r2SCAN gives monoclinic Bi2CdO4 (C2/m, No. 12) an optical dielectric constant of 5.17. r2SCAN predicts that Ba3Ga3Ge2TaO14 (P321) has an optical dielectric constant of 3.44, a min ω_opt(Γ) of 79 cm⁻¹, a top of the phonon spectrum at Γ with the LO–TO correction applied of 830 cm⁻¹ and a mean wavenumber of the polar vibrational modes of 150 cm⁻¹. r2SCAN predicts that B20 OsSi has an optical dielectric constant of 21.00, a min ω_opt(Γ) of 125 cm⁻¹ and a top of the phonon spectrum at Γ with the LO–TO correction applied of 507 cm⁻¹. PBEsol gives triclinic CaNbVO6 (P1, No. 1) an optical dielectric constant of 4.74, a min ω_opt(Γ) of 132 cm⁻¹, a top of the phonon spectrum at Γ with the LO–TO correction applied of 927 cm⁻¹ and a summed width of the hyperbolic frequency windows of 653 cm⁻¹.